Simulation summary

r2SCAN ΔSCF on r2SCAN+rVV10 geometries run on La2O3(0001) (hexagonal phase, clean surface), Cl atom (bonded to 3 La of the surface) of reacted Si2Cl6 (split into Cl4Si2 (on La and O) and 2 × Cl (on La)), coverage 0.83 × 10¹⁴ cm⁻² (remark: not checked against measurements; other products may be lower; a little less sure, as it converged slowly) finished: Cl 2p3/2 core-electron binding energy shift (ΔCEBE) relative to Cl bound to Si in an isolated Si2Cl6 molecule = -4.03 eV, screening contribution to the Cl 2p3/2 binding energy shift with respect to Cl bound to Si in gaseous Si2Cl6 = -1.43 eV
optB88-vdW//rev-vdW-DF2 run on PF2O adsorbed on the Rh (100) facet (remark: the same calculation in rev-vdW-DF2 missed its lab check) finished: formation energy ΔEf with respect to gaseous H2O, PH3, HF and H2 = -3.30 eV